First-principles data

r2SCAN run on Y₂Pt₃P (yttrium platinum phosphide) (space group Fmmm, #69) finished: states at the Fermi level = 0.29 per eV per atom
r2SCAN run on CsCl-type CaPd (space group Pm3̄m, #221) finished: states at the Fermi level = 0.33 per eV per atom
r2SCAN run on TiCrIrGa (space group F-43m) finished: states at the Fermi level = 0.61 per eV per atom
r2SCAN run on Y-Co-Pt compound Y₆CoPt₂ (space group P2₁/c, #14) finished: states at the Fermi level = 0.81 per eV per atom
r2SCAN run on Ca-Cu-Ag-Al compound CaCuAg₂Al₂ (space group Cmmm, #65) finished: states at the Fermi level = 0.32 per eV per atom
r2SCAN run on CrIr4Ga3 (space group P4/mmm) finished: states at the Fermi level = 0.26 per eV per atom
r2SCAN run on Mg-Ag-In compound Mg₉AgIn₂ (space group P4/mmm, #123) finished: states at the Fermi level = 0.39 per eV per atom
r²SCAN+rVV10 run on Sn₂SbSe₃ (space group Immm, #71) finished: states at the Fermi level = 0.32 per eV per atom
r²SCAN+rVV10 run on zirconium monochloride (ZrCl) (space group P3̄m1, #164) finished: states at the Fermi level = 0.40 per eV per atom
r²SCAN+rVV10 run on LaEuTe₂ (lanthanum europium telluride) (space group R3̄m, #166) finished: states at the Fermi level = 0.49 per eV per atom
r2SCAN run on Ni₂SiP (space group Pmmn, #59) finished: states at the Fermi level = 0.56 per eV per atom
r²SCAN+rVV10 run on La₁₀Ga₅Br₄ (lanthanum gallium bromide) (space group I4/mcm, #140) finished: states at the Fermi level = 0.44 per eV per atom
r2SCAN run on Sr-Pt-Au compound Sr₂PtAu₃ (space group Pmm2, #25) finished: states at the Fermi level = 0.33 per eV per atom
r2SCAN run on Sr-Ag-Zn compound SrAg₆Zn₂ (space group P4/mmm, #123) finished: states at the Fermi level = 0.34 per eV per atom
r2SCAN run on YFeCuGe₂ (yttrium iron copper germanide) (space group I4̄m2, #119) finished: states at the Fermi level = 0.45 per eV per atom
r2SCAN run on La-Rh-Ga-Sn compound La₂Rh₄GaSn₃ (space group P4̄m2, #115) finished: states at the Fermi level = 0.68 per eV per atom
r2SCAN run on Sr-In-Ga compound SrIn₆Ga₂ (space group P4/mmm, #123) finished: states at the Fermi level = 0.43 per eV per atom
r2SCAN run on Sc-Ru-Al compound Sc₂Ru₃Al (space group Cmmm, #65) finished: states at the Fermi level = 0.77 per eV per atom
r2SCAN run on Ba₂Pt₆BAs (space group R3̄m, #166) finished: states at the Fermi level = 0.43 per eV per atom
r2SCAN run on tetracobalt nitride (Co₄N) (space group Pm3̄m, #221) finished: states at the Fermi level = 0.98 per eV per atom
r2SCAN run on YCo₃Si₂ (yttrium cobalt silicide) (space group P6/mmm, #191) finished: states at the Fermi level = 0.40 per eV per atom
r2SCAN run on Y-Fe-Ni compound YFeNi₂ (space group R3̄m, #166) finished: states at the Fermi level = 0.48 per eV per atom
r2SCAN run on V5Zn2 (space group I4/mmm) finished: states at the Fermi level = 0.59 per eV per atom
r2SCAN run on Sc-Ir-Zn compound Sc₄Ir₂Zn (space group R3̄m, #166) finished: states at the Fermi level = 0.67 per eV per atom